Computed values

- the fcc Rh(111) / 12.4 F atoms per nm² / fcc Rh(111) junction, listed from the bottom up, close-packed rows parallel, the two leads twinned: DFT (r2SCAN) (remark: an idealized interface) mean Bader charge of the interlayer's F atoms -0.62 e, nearest-neighbour F–Rh spacing (minimum) 1.98 Å
- CsCl-structured IrAl(110) on both sides of 7.9 F atoms per square nanometre, bottom-to-top order, close-packed directions parallel: DFT (r2SCAN) (remark: an idealized interface; a lower structure may exist) mean Bader charge of the interlayer's F atoms -0.98 e, nearest-neighbour F–Al spacing (minimum) 1.81 Å, nearest-neighbour F–Ir spacing (minimum) 3.00 Å
- hcp Ru(0001) / 7.3 F atoms per nm² / CsCl-type NiAl(110) junction, bottom → top, 13:7 surface cells, ε_max = 1.1%, close-packed rows ∥: DFT (r2SCAN) (remark: an idealized interface; a lower structure may exist) mean Bader charge of the interlayer's F atoms -0.97 e, nearest-neighbour F–Al spacing (minimum) 1.77 Å, nearest-neighbour F–Ni spacing (minimum) 2.87 Å, nearest-neighbour F–Ru spacing (minimum) 3.16 Å